Computed values

Compound, Theory, Remark, "Ead, free-atom reference (negative for exothermic adsorption) [eV]"
isolated Zr adatom on the bare RuAl(110) surface, RPBE, the same calculation in r2SCAN+rVV10 missed its lab check on metal adatoms, -6.214
isolated Fe adatom on Cl-terminated Si(100)-(2×1) (one Cl per dimer atom), r2SCAN+rVV10, "this method missed its lab check on metal adatoms; the adatom is metastable, as it's lower once it enters or rearranges the surface; it lies within the top layers, so is no ordinary adatom", -2.933
one W atom adsorbed on two Pd monolayers grown pseudomorphically on Cu(100), RPBE, "the same calculation in r2SCAN+rVV10 missed its lab check on metal adatoms; the adatom is metastable, as it's lower once it enters or rearranges the surface; the adatom is partly embedded, or the surface buckles under it; the added element's arrangement is assumed", -6.667
rhodium adatom on tungsten (100), r2SCAN+rVV10, this method missed its lab check on metal adatoms; the program warned about an electronic state; the slab's magnetism may be an artefact, -6.530
Pt_1 on monolayer WS2, HSE06+D3(BJ)//r2SCAN+rVV10, the same calculation in r2SCAN+rVV10 missed its lab check on metal adatoms, -2.725
a single S adatom on monolayer h-BN, r2SCAN+rVV10, not checked against measurements, -0.761
"lone Co adatom on the Ir-alloyed Ta(110) surface, with Ir in 25% of top-layer sites", RPBE, the same calculation in r2SCAN+rVV10 missed its lab check on metal adatoms; the added element's arrangement is assumed, -4.004
"single W adatom on Pt(1 ML, pseudomorphic)/Ir(111)", RPBE, the same calculation in r2SCAN+rVV10 missed its lab check on metal adatoms; the added element's arrangement is assumed, -4.279
a single Co adatom on Ru(0001) with Ga in a quarter of its top layer, RPBE, the same calculation in r2SCAN+rVV10 missed its lab check on metal adatoms; the added element's arrangement is assumed, -3.381